Calculated properties

- am-Ga$_2$O$_3$, O atom (bonded to 3 Ga; 3.26 Å from the defect) at an O vacancy (charge 0; the missing O was bonded to 3 Ga; nearest metals Ga at 1.4 Å, Ga at 1.7 Å, Ga at 2.3 Å, Ga at 3.0 Å and Ga at 3.6 Å): r²SCAN (remark: such values missed their lab check; a learned potential made the glass) quadrupole coupling C_Q of ¹⁷O 6.19 MHz, field-gradient asymmetry η 0.11
- amorphous In-Ga-Zn oxide (In:Ga:Zn = 4:2:3), O atom (bonded to 2 In, 1 Ga and 1 Zn; 3.65 Å from the defect) at an O vacancy holding one H (charge -1; as H on metal; the missing O was bonded to 1 In, 1 Ga and 2 Zn; nearest metals Zn at 1.6 Å, Ga at 1.7 Å, Zn at 2.0 Å, In at 2.6 Å and Zn at 3.2 Å): HSE06 on r2SCAN geometries (remark: such values missed their lab check; a learned potential made the glass; it may ionize in a larger cell; metals trap two of the electrons, and in HSE06 such forms are almost never as stable as charge +1) quadrupole coupling C_Q of ¹⁷O -2.72 MHz
- In-Ga-Zn oxide (amorphous, 1:3:2 metal atomic ratio), O atom (bonded to 2 Ga and 2 Zn; 2.98 Å from the defect) at an O vacancy holding one H (charge -1; as H on metal; the missing O was bonded to 2 Ga and 1 Zn; nearest metals Ga at 1.5 Å, Ga at 1.6 Å, Zn at 2.0 Å, Ga at 3.5 Å and Zn at 3.5 Å): r²SCAN (remark: such values missed their lab check; a learned potential made the glass; metals trap two of the electrons, and in HSE06 such forms are almost never as stable as charge +1) quadrupole coupling C_Q of ¹⁷O -3.12 MHz, field-gradient asymmetry η 0.68
- In-Ga-Zn oxide (amorphous, 1:1:4 metal atomic ratio), O atom (bonded to 2 In and 2 Zn; 2.64 Å from the defect) at interstitial H (charge -1; as H on metal; nearest metals Zn at 1.7 Å, In at 2.0 Å, Zn at 2.8 Å, In at 3.3 Å and Zn at 3.4 Å): r²SCAN (remark: such values missed their lab check; a learned potential made the glass; usually not the lowest form at this charge) quadrupole coupling C_Q of ¹⁷O -2.27 MHz, field-gradient asymmetry η 0.52
- In-Ga-Zn oxide (amorphous, 5:1:3 metal atomic ratio), O atom (bonded to 1 In, 1 Ga and 2 Zn; 2.61 Å from the defect) at an O vacancy holding two H (charge +2; as one H on metal and a hydroxyl; the missing O was bonded to 2 In and 2 Zn; nearest metals In at 1.9 Å, Zn at 2.1 Å, Zn at 2.2 Å, In at 2.6 Å and Zn at 3.7 Å): HSE06 on r2SCAN geometries (remark: such values missed their lab check; a learned potential made the glass) quadrupole coupling C_Q of ¹⁷O 2.91 MHz
- In-Ga-Zn oxide (amorphous, 2:3:1 metal atomic ratio), O atom (bonded to 1 In and 2 Ga at 1.82 to 2.36 Å), quenched, defect-free, sample ID 3: r²SCAN (remark: such values missed their lab check; a learned potential made the glass) quadrupole coupling C_Q of ¹⁷O 4.40 MHz, field-gradient asymmetry η 0.35
- am-In$_2$O$_3$, O atom (bonded to 4 In; 3.26 Å from the defect) at an O vacancy (charge +2; the missing O was bonded to 3 In; nearest metals In at 2.1 Å, In at 2.2 Å, In at 2.5 Å, In at 3.4 Å and In at 3.8 Å): HSE06 on r2SCAN geometries (remark: such values missed their lab check; a learned potential made the glass) quadrupole coupling C_Q of ¹⁷O -2.54 MHz
- non-crystalline In-Ga oxide of metal composition In:Ga = 1:5, O atom (bonded to 1 In and 2 Ga at 1.85 to 2.19 Å), quenched, defect-free, sample ID 5: HSE06 on r2SCAN geometries (remark: such values missed their lab check; a learned potential made the glass) quadrupole coupling C_Q of ¹⁷O 6.04 MHz
- non-crystalline In-Zn oxide of metal composition In:Zn = 2:1, O atom (bonded to 4 In and 1 Zn at 2.08 to 2.43 Å), quenched, defect-free, sample ID 4: HSE06 on r2SCAN geometries (remark: such values missed their lab check; a learned potential made the glass; the sign means little, as η is near 1) quadrupole coupling C_Q of ¹⁷O 1.97 MHz
- non-crystalline In-Ga oxide of metal composition In:Ga = 1:2, O atom (bonded to 1 In and 2 Ga; 3.18 Å from the defect) at an O vacancy (charge 0; the missing O was bonded to 2 In and 1 Ga; nearest metals Ga at 1.4 Å, In at 2.1 Å, In at 2.5 Å, Ga at 2.9 Å and Ga at 3.3 Å): r²SCAN (remark: such values missed their lab check; a learned potential made the glass; the sign means little, as η is near 1) quadrupole coupling C_Q of ¹⁷O 4.62 MHz, field-gradient asymmetry η 0.98
- amorphous In-Zn oxide (In:Zn = 1:2), O atom (bonded to 1 In and 3 Zn at 1.97 to 2.05 Å), defect-free, quenched sample 5: r²SCAN (remark: such values missed their lab check; a learned potential made the glass) quadrupole coupling C_Q of ¹⁷O -3.15 MHz, field-gradient asymmetry η 0.77
- In-Ga-Zn oxide (amorphous, 5:1:6 metal atomic ratio), O atom (neighbours Ga at 1.85 Å (which has 4 O), Zn at 2.10 Å (4 O), Zn at 2.11 Å (4 O), In at 2.48 Å (6 O); 1.64 Å from the defect) at an O vacancy (charge +2; the missing O was bonded to 1 In, 1 Ga and 2 Zn; nearest metals Zn at 1.9 Å, Zn at 2.2 Å, Ga at 2.4 Å, In at 2.6 Å and Zn at 3.1 Å): r²SCAN (remark: such values missed their lab check; a learned potential made the glass) quadrupole coupling C_Q of ¹⁷O -2.94 MHz, field-gradient asymmetry η 0.78
- non-crystalline Ga-Zn oxide of metal composition Ga:Zn = 2:1, O atom (bonded to 2 Ga and 1 Zn at 1.83 to 1.96 Å), quenched, defect-free, sample ID 7: r²SCAN (remark: such values missed their lab check; a learned potential made the glass) quadrupole coupling C_Q of ¹⁷O 5.90 MHz, field-gradient asymmetry η 0.70
- non-crystalline Ga-Zn oxide of metal composition Ga:Zn = 5:1, O atom (bonded to 3 Ga; 2.81 Å from the defect) at interstitial H (charge -1; as a hydroxyl; nearest metals Ga at 2.4 Å, Zn at 2.5 Å, Zn at 2.5 Å, Ga at 2.6 Å and Ga at 2.7 Å): HSE06 on r2SCAN geometries (remark: such values missed their lab check; a learned potential made the glass; metals trap two of the electrons; includes a lasting rearrangement of the glass) quadrupole coupling C_Q of ¹⁷O 6.02 MHz
- In-Ga-Zn oxide (amorphous, 10:1:1 metal atomic ratio), O atom (bonded to 3 In; 3.18 Å from the defect) at an O vacancy (charge +2; the missing O was bonded to 4 In; nearest metals In at 2.2 Å, In at 2.4 Å, In at 2.7 Å, In at 2.8 Å and In at 3.5 Å): LAK on r2SCAN geometries (remark: such values missed their lab check; a learned potential made the glass) quadrupole coupling C_Q of ¹⁷O 4.66 MHz
- non-crystalline In-Ga oxide of metal composition In:Ga = 1:1, O atom (bonded to 3 Ga at 1.89 to 1.98 Å), quenched, defect-free, sample ID 7: r²SCAN (remark: such values missed their lab check; a learned potential made the glass) quadrupole coupling C_Q of ¹⁷O 6.02 MHz, field-gradient asymmetry η 0.40
- In-Ga-Zn oxide (amorphous, 3:1:1 metal atomic ratio), O atom (bonded to 1 In, 1 Ga and 2 Zn; 2.64 Å from the defect) at an O vacancy with one H 3.6 Å away (charge -1; as H on metal; the missing O was bonded to 3 In; the metals nearest to the vacant site are Ga at 1.7 Å, In at 1.7 Å, In at 2.3 Å, In at 3.1 Å and In at 3.1 Å): LAK on r2SCAN geometries (remark: such values missed their lab check; a learned potential made the glass; it may ionize in a larger cell; metals trap two of the electrons, and in HSE06 such forms are almost never as stable as charge +1) quadrupole coupling C_Q of ¹⁷O 2.62 MHz
- non-crystalline In-Zn oxide of metal composition In:Zn = 5:1, O atom (bonded to 3 In; 2.97 Å from the defect) at an O vacancy (charge 0; the missing O was bonded to 3 In; nearest metals In at 1.7 Å, In at 1.8 Å, In at 2.1 Å, In at 3.5 Å and In at 3.8 Å): LAK on r2SCAN geometries (remark: such values missed their lab check; a learned potential made the glass; it may ionize in a larger cell) quadrupole coupling C_Q of ¹⁷O 5.04 MHz
- In-Ga-Zn oxide (amorphous, 1:4:1 metal atomic ratio), O atom (bonded to 1 In and 2 Ga; 2.69 Å from the defect) at an O vacancy holding one H (charge -1; as H on metal; the missing O was bonded to 3 Ga and 1 Zn; nearest metals Ga at 1.5 Å, Ga at 1.8 Å, Zn at 2.2 Å, Ga at 2.4 Å and Zn at 3.4 Å): LAK on r2SCAN geometries (remark: such values missed their lab check; a learned potential made the glass; it may ionize in a larger cell; metals trap two of the electrons, and in HSE06 such forms are almost never as stable as charge +1) quadrupole coupling C_Q of ¹⁷O 3.50 MHz
- non-crystalline In-Zn oxide of metal composition In:Zn = 1:3, O atom (bonded to 1 In and 4 Zn; to 4 Zn without the defect; 2.58 Å from the defect) at interstitial H (charge -1; as H on metal; nearest metals Zn at 1.5 Å, Zn at 1.8 Å, Zn at 2.1 Å, Zn at 2.7 Å and Zn at 3.1 Å): LAK on r2SCAN geometries (remark: such values missed their lab check; a learned potential made the glass; usually not the lowest form at this charge) quadrupole coupling C_Q of ¹⁷O 2.47 MHz
- non-crystalline Ga-Zn oxide of metal composition Ga:Zn = 1:2, O atom (bonded to 1 Ga and 2 Zn; 2.56 Å from the defect) at interstitial H (charge -1; as a hydroxyl; nearest metals Ga at 2.3 Å, Ga at 2.5 Å, Ga at 2.5 Å, Zn at 3.0 Å and Zn at 3.5 Å): LAK on r2SCAN geometries (remark: such values missed their lab check; a learned potential made the glass; metals trap two of the electrons, and in HSE06 such forms are almost never as stable as charge +1) quadrupole coupling C_Q of ¹⁷O 4.23 MHz
- In-Ga-Zn oxide (amorphous, 1:1:2 metal atomic ratio), O atom (bonded to 2 In and 2 Zn; 3.18 Å from the defect) at an O vacancy holding one H (charge +1; as H on metal; the missing O was bonded to 2 In and 2 Zn; nearest metals Zn at 1.7 Å, In at 2.2 Å, In at 2.5 Å, Zn at 2.7 Å and Ga at 3.2 Å): HSE06 on r2SCAN geometries (remark: such values missed their lab check; a learned potential made the glass) quadrupole coupling C_Q of ¹⁷O 2.21 MHz
- amorphous In-Ga-Zn oxide (In:Ga:Zn = 3:2:1), O atom (bonded to 1 Ga and 3 Zn; 2.98 Å from the defect) at interstitial H (charge +1; as a hydroxyl; nearest metals Ga at 2.4 Å, Zn at 2.5 Å, Ga at 2.8 Å, Zn at 2.9 Å and Ga at 3.1 Å): LAK on r2SCAN geometries (remark: such values missed their lab check; a learned potential made the glass) quadrupole coupling C_Q of ¹⁷O -2.04 MHz
- amorphous In-Ga-Zn oxide (In:Ga:Zn = 4:1:1), O atom (bonded to 2 In and 1 Ga; 2.85 Å from the defect) at an O vacancy holding two H (charge 0; as two H on metals; the missing O was bonded to 3 In and 1 Zn; nearest metals In at 2.2 Å, Zn at 2.2 Å, In at 2.3 Å, In at 2.5 Å and Ga at 3.2 Å): r²SCAN (remark: such values missed their lab check; a learned potential made the glass) quadrupole coupling C_Q of ¹⁷O 3.98 MHz, field-gradient asymmetry η 0.29